Calculated properties

r2SCAN predicts that Tm<sub>3</sub>AsSe<sub>2</sub> (Immm) (remark: 4f moments left out) has a magnetic moment per atom of 0.00 μ_B/atom.
r2SCAN predicts that PdHf<sub>8</sub>Ti<sub>15</sub>O<sub>48</sub> (Cm) has a magnetic moment per atom of 0.00 μ_B/atom.
BEEF-vdW predicts that Fe<sub>3</sub>Pt (Pm-3n) has a magnetic moment per atom of 2.22 μ_B/atom. When Fe3Pt (Cu3Au (L1_2) type, ordered, Pm-3m) is measured, the saturation moment per atom is 2.2 μB (extrapolated to 0 K, magnetization).
PBEsol predicts that Pt<sub>4</sub>Ag<sub>3</sub>Au<sub>5</sub> (P-62m) has a magnetic moment per atom of 0.00 μ_B/atom.
r2SCAN gives CoGe (P-62m) a magnetic moment per atom of 0.00 μ_B/atom.
r2SCAN predicts that BiNb<sub>2</sub>O<sub>6</sub> (Pmc2<sub>1</sub>) (remark: the magnetic order is undecided) has a magnetic moment per atom of 0.11 μ_B/atom.
r2SCAN+rVV10 predicts that Ba<sub>8</sub>CaAg<sub>3</sub>Bi<sub>4</sub>O<sub>24</sub> (Pm-3m) has a magnetic moment per atom of 0.04 μ_B/atom.
r2SCAN+U predicts that Y<sub>16</sub>Ni<sub>15</sub>HfO<sub>56</sub> (R-3m) has a magnetic moment per atom of 0.00 μ_B/atom.
r2SCAN+rVV10 predicts that Na<sub>2</sub>Th<sub>3</sub>Ge<sub>3</sub> (P6<sub>3</sub>/mcm) has a magnetic moment per atom of 0.00 μ_B/atom.
r2SCAN gives LuScO<sub>3</sub> (P6<sub>3</sub>cm) a magnetic moment per atom of 0.00 μ_B/atom.
r2SCAN+rVV10 predicts that La<sub>3</sub>RuSbSiO<sub>2</sub>Br (P4/nmm) has a magnetic moment per atom of 0.00 μ_B/atom.
r2SCAN+rVV10 gives RbBa<sub>2</sub>Ca<sub>2</sub>H<sub>9</sub> (R-3m) a magnetic moment per atom of 0.00 μ_B/atom.
r2SCAN+rVV10 gives Cd<sub>2</sub>Zn<sub>3</sub>I<sub>8</sub> (P2<sub>1</sub>/m) a magnetic moment per atom of 0.00 μ_B/atom.
HSE06 gives Ni<sub>2</sub>CuGe<sub>3</sub> (P6<sub>3</sub>/mcm) a magnetic moment per atom of 0.07 μ_B/atom.
r2SCAN gives CsRbPbS<sub>3</sub> (P-1) a magnetic moment per atom of 0.00 μ_B/atom.
r2SCAN+rVV10 gives alpha-AgGaO<sub>2</sub> a magnetic moment per atom of 0.00 μ_B/atom.